fcc palladium (110) deposited on rhombohedral TlErS2 (0001); r²SCAN+rVV10; d_min (film–substrate) 2.51 angstrom; interface dipole Δ 1.24 eV
tetragonal pentatungsten trisilicide (100) deposited on hexagonal BaAgSb (10-10); r²SCAN+rVV10; d_min (film–substrate) 2.64 angstrom; interface dipole Δ 0.991 eV